{"formula": "TaTiRu2", "sg": "Pccm", "case": "2 + 2 superlattice", "xc": "DFT (PBEsol)", "formation energy [eV per atom]": -0.23}
{"formula": "AgAuHfHgLi2", "sg": "Pm", "case": "m/n superlattice, m = 1, n = 1", "xc": "rVV10", "remark": "doubtful: it includes the strain energy of another functional's geometry", "formation energy [eV per atom]": -0.18}
{"formula": "Co2Ir2Rh", "sg": "P4/m", "case": "1 + 1 superlattice", "xc": "PET-OMat-S (machine-learned potential)", "formation energy [eV per atom]": 0.04}
{"formula": "Ir4VW", "sg": "P2/m", "case": "m/n superlattice, m = 1, n = 1", "xc": "hybrid DFT (HSE06)", "formation energy [eV per atom]": -0.35}